{"compound": "(01-11)-oriented ZnNi2Si2 surface", "space_group": "#164", "system": "NSP calculation", "method": "r²SCAN", "surface energy [J/m²]": 1.4}
{"compound": "Zr6FeGa2", "space_group": "P-62m", "system": "(10-10) surface", "method": "r²SCAN", "surface energy [J/m²]": 1.7}
{"compound": "RuCu2Al7", "space_group": "P4/mnc", "system": "(103) surface", "method": "r²SCAN", "surface energy [J/m²]": 1.5}
{"compound": "(105)-oriented ZrMgN2 surface", "space_group": "#141", "method": "r²SCAN", "surface energy [J/m²]": 1.6}
{"compound": "(10-11)-oriented Ta2FeBa3O9 surface", "space_group": "#164", "method": "r²SCAN", "surface energy [J/m²]": 1.1}
{"compound": "(102)-oriented RhTiSi surface", "space_group": "#62", "method": "r²SCAN", "surface energy [J/m²]": 2.4}
{"compound": "SrGeO3 (strontium germanate)", "space_group": "#2", "system": "(10-1) facet", "method": "r²SCAN", "remark": "perhaps lowered by a distortion", "surface energy [J/m²]": 0.7}
{"compound": "(100)-oriented AlIn4Zr5 surface", "space_group": "#83", "method": "r²SCAN", "surface energy [J/m²]": 1.5}